Computed values

| Crystal | Symmetry | Functional | Result |
|---|---|---|---|
| C7H6CuIN4 | C2 | r2SCAN+rVV10 shifted to the HSE06 gap | long-wavelength refractive index 1.88; electronic dielectric constant 3.53; refractive index n (λ = 589 nm) 1.95; birefringence Δn at long wavelengths 0.197; refractive-index anisotropy at 589 nm 0.209; V-number 13 |
| CuLaSrSbO$_6$ | Pc | r2SCAN shifted to the HSE06 gap | long-wavelength refractive index 1.98; electronic dielectric constant 3.92; refractive index n (λ = 589 nm) 2.02; birefringence Δn at long wavelengths 0.069; refractive-index anisotropy at 589 nm 0.084; V-number 31 |
| K4Na2Fe(HF2)3F6 | P2 | r2SCAN+U shifted to the HSE06 gap | long-wavelength refractive index 1.40; electronic dielectric constant 1.97; refractive index n (λ = 589 nm) 1.41; birefringence Δn at long wavelengths 0.022; refractive-index anisotropy at 589 nm 0.022; V-number 81 |
| Li$_3$PbF$_7$ (lithium lead fluoride) | Cm | r2SCAN shifted to the HSE06 gap | long-wavelength refractive index 1.52; electronic dielectric constant 2.32; refractive index n (λ = 589 nm) 1.54; birefringence Δn at long wavelengths 0.038; refractive-index anisotropy at 589 nm 0.043; V-number 41 |
| CeGdO2Te | I4mm | r2SCAN shifted to the HSE06 gap | long-wavelength refractive index 2.38; electronic dielectric constant 5.65; refractive index n (λ = 589 nm) 2.50; birefringence Δn at long wavelengths 0.113; refractive-index anisotropy at 589 nm 0.101; E$_{onset}$ (direct absorption, α = 1/μm) 2.50 eV |
| FrIn3Cl8 | P-3m1 | r2SCAN+rVV10 shifted to the HSE06 gap | long-wavelength refractive index 1.65; electronic dielectric constant 2.73; refractive index n (λ = 589 nm) 1.70; birefringence Δn at long wavelengths 0.056; refractive-index anisotropy at 589 nm 0.070; V-number 18 |
| Ac2 Na3 Te6 U1 | C2/m | r2SCAN+rVV10 shifted to the HSE06 gap | long-wavelength refractive index 2.49; electronic dielectric constant 6.19; refractive index n (λ = 589 nm) 2.64; birefringence Δn at long wavelengths 0.181; refractive-index anisotropy at 589 nm 0.238; E$_{onset}$ (direct absorption, α = 1/μm) 1.59 eV |
| TaMnRhGa | F-43m | r2SCAN shifted to the HSE06 gap | long-wavelength refractive index 4.66; electronic dielectric constant 21.7; refractive index n (λ = 589 nm) 5.76; E$_{onset}$ (direct absorption, α = 1/μm) 1.41 eV; calculated absorption onset energy minus bandgap 0.50 eV; E$_{onset}$ (direct absorption, α = 10/μm) 1.86 eV |
| K$_2$Fr$_2$OI$_2$ | I4/mmm | r2SCAN+rVV10 shifted to the HSE06 gap | long-wavelength refractive index 1.78; electronic dielectric constant 3.16; refractive index n (λ = 589 nm) 1.85; birefringence Δn at long wavelengths 0.102; refractive-index anisotropy at 589 nm 0.171; E$_{onset}$ (direct absorption, α = 1/μm) 2.46 eV |
| Mn15O20Br6 | Fm-3m | r2SCAN+U shifted to the HSE06 gap | long-wavelength refractive index 2.43; electronic dielectric constant 5.91; refractive index n (λ = 589 nm) 2.68; E$_{onset}$ (direct absorption, α = 1/μm) 1.66 eV; calculated absorption onset energy minus bandgap 0.26 eV; E$_{onset}$ (direct absorption, α = 10/μm) 2.03 eV |
| Ba$_2$B$_2$O$_5$ | P2$_1$/c | r2SCAN shifted to the HSE06 gap | long-wavelength refractive index 1.67; electronic dielectric constant 2.80; refractive index n (λ = 589 nm) 1.69; birefringence Δn at long wavelengths 0.057; refractive-index anisotropy at 589 nm 0.060; V-number 58 |
| CsTlAs (cesium thallium arsenide) | C2/m | r2SCAN+rVV10 shifted to the HSE06 gap | long-wavelength refractive index 3.50; electronic dielectric constant 12.2; refractive index n (λ = 589 nm) 2.71; birefringence Δn at long wavelengths 1.587; refractive-index anisotropy at 589 nm 0.877; E$_{onset}$ (direct absorption, α = 1/μm) 0.78 eV |